Simulation summary

Within DFT-r2SCAN, Sc2MgCu2Au2Al (space group P-4m2, tetragonal) is found to have a ρλ product along the least favorable axis of 12.1 ×10⁻¹⁶ Ω m².
Within DFT-r2SCAN, K4SrNp3O12 (space group Im-3m, cubic) is found to have an energy above the convex hull of 0.0 meV/atom, a cohesive energy per atom of 5.51 eV atom⁻¹, a density ρ of 5.91 g/cm^3 and a heat of formation with spin-orbit effects included of -2.933 eV atom⁻¹.
Within DFT-r2SCAN, La6PdAu2C (space group P2_1/c, monoclinic) is found to have a mean atomic volume of 29 Å³/atom.
Y5Co2Ge (space group I4/mcm, tetragonal) was studied in DFT-r2SCAN, where its N(EF) equals 0.59 per eV per atom.
V2W4Mo (space group P1, triclinic) was studied in DFT-r2SCAN, where its per-atom electron population of the occupied V(3d) states equals 3.9, its normalized first moment of the occupied V 3d projected density of states about EF equals -1.70 eV, its per-atom electron population of the occupied W(5d) states equals 5.0, its normalized first moment of the occupied W 5d projected density of states about EF equals -2.68 eV, its per-atom electron population of the occupied Mo(4d) states equals 5.3 and its normalized first moment of the occupied Mo 4d projected density of states about EF equals -2.69 eV.
Within DFT-HSE06, NiFeGaO4 (space group Imma, orthorhombic) is found to have a calculated minimum direct band gap of 3.23 eV.
LaAgOSe (space group P4/nmm, tetragonal) was studied in DFT-r2SCAN, where its per-atom electron population of the occupied O(2p) states equals 4.7, its O 2p-band center vs. VBM (occupied states) equals -3.02 eV, its per-atom electron population of the occupied Se(4p) states equals 4.8 and its Se 4p-band center vs. VBM (occupied states) equals -2.36 eV.
Within DFT-r2SCAN, ZrTaZn6 (space group P4/mmm, tetragonal) is found to have a mean Bader atomic volume of zirconium of 14.7 Å3, a mean Bader atomic volume of tantalum of 16.4 Å3 and a mean Bader atomic volume of zinc of 15.5 Å3.
RuIr3Ga4 (space group I4/mmm) was studied in DFT-r2SCAN, where its minimum iridium–gallium bond distance d_min equals 2.59 Å and its minimum ruthenium–gallium bond distance d_min equals 2.59 Å.
RhPdPt (space group Pmmn, orthorhombic) was studied in DFT-r2SCAN, where its PDOS(EF) of rhodium 4d orbitals per eV per atom of Rh equals 1.85, its PDOS(EF) of palladium 4d orbitals per eV per atom of Pd equals 1.32 and its PDOS(EF) of platinum 5d orbitals per eV per atom of Pt equals 1.35.
ZrPd9Sn2 (space group P4/mmm, tetragonal) was studied in DFT-r2SCAN, where its E_form equals -0.6 eV atom⁻¹.
Within DFT-r2SCAN, V4Mn5Zn (space group P4/mmm) is found to have a bulk modulus B0 of 97 GPa.